We ran r2SCAN ΔSCF on an O atom (neighbours Zn at 1.93 Å (which has 4 O), Zn at 2.10 Å (4 O), In at 2.13 Å (5 O), In at 2.42 Å (4 O); 3.05 Å from the defect) at an O vacancy holding one H (charge -1; as H on metal; the missing O was bonded to 2 In and 2 Zn; nearest metals In at 1.6 Å, In at 1.9 Å, In at 2.5 Å, Zn at 2.5 Å and Zn at 2.8 Å) in amorphous In-Ga-Zn oxide (In:Ga:Zn = 5:1:6) (remark: not checked against measurements; a learned potential made the glass; it may ionize in a larger cell; metals trap two of the electrons, and in HSE06 such forms are almost never as stable as charge +1; includes a lasting rearrangement of the glass; without the cell's charged background, about 0.2 eV higher per unit of positive charge) and found that its O 1s binding energy relative to the average for oxygen in the defect-free film is -0.50 eV.